First-principles data

r2SCAN meta-GGA predicts that Sr15Ti16N32 in P4mm (remark: the magnetic order is undecided) has a largest atomic moment of 0.06 μB, a magnetisation of 0.01 T and a size of the spin polarisation at Fermi level of 15 %.

r2SCAN meta-GGA predicts that Ba4Nb6O13 in I4mm has a largest atomic moment of 0.22 μB, a magnetisation of 0.03 T, a size of the spin polarisation at Fermi level of 16 % and a lead of parallel spins over the best other order of 6 meV per magnetic atom.

r2SCAN meta-GGA gives CaCoP in Pnma a largest atomic moment of 0.88 μB, a magnetisation of 0.00 T, a size of the spin polarisation at Fermi level of 0.00 % and a lead of parallel spins over the best other order of -14 meV per magnetic atom.

r2SCAN+U gives Ba₄CeMn₃O₃₂P₈ in C2/m (remark: the magnetic order is undecided) a largest atomic moment of 2.64 μB, a magnetisation of 0.05 T and a lead of parallel spins over the best other order of -3 meV per magnetic atom.

r2SCAN meta-GGA gives Ta48MnSi15 in P1 (remark: the magnetic order is undecided) a largest atomic moment of 2.61 μB, a magnetisation of 0.02 T, a size of the spin polarisation at Fermi level of 3 % and a lead of parallel spins over the best other order of 0.0 meV per magnetic atom.

HSE06 hybrid DFT predicts that Cu4Mg4NiO9 in Cm has a largest atomic moment of 1.67 μB and a magnetisation of 0.00 T.

r2SCAN+U gives Ni2Fe3RhO8 in C2/m a largest atomic moment of 3.95 μB, a magnetisation of 0.08 T and a lead of parallel spins over the best other order of -172 meV per magnetic atom.

r2SCAN meta-GGA predicts that Al13O20 in C2/m (remark: the magnetic order is undecided) has a largest atomic moment of 0.24 μB, a magnetisation of 0.04 T, a size of the spin polarisation at Fermi level of 100 % and a lead of parallel spins over the best other order of 0.0 meV per magnetic atom.

r2SCAN+U+rVV10 gives As₂MnO₄ in P2₁/c a largest atomic moment of 4.04 μB, a magnetisation of 0.00 T and a lead of parallel spins over the best other order of -58 meV per magnetic atom.

r2SCAN meta-GGA gives NiTe₄Zr₂ in C2/m (remark: the magnetic order is undecided) a largest atomic moment of 0.45 μB, a magnetisation of 0.02 T, a size of the spin polarisation at Fermi level of 29 % and a lead of parallel spins over the best other order of -4 meV per magnetic atom.

r2SCAN meta-GGA predicts that Cu₄Ni₂Se₄Tl in C2/m has a largest atomic moment of 0.85 μB, a magnetisation of 0.00 T, a size of the spin polarisation at Fermi level of 0.00 % and a lead of parallel spins over the best other order of -21.3 meV per magnetic atom.

r2SCAN meta-GGA gives G-phase Co₁₆Ge₇Zr₆ a largest atomic moment of 1.37 μB, a magnetisation of 0.00 T, a size of the spin polarisation at Fermi level of 0.00 % and a lead of parallel spins over the best other order of -43 meV per magnetic atom.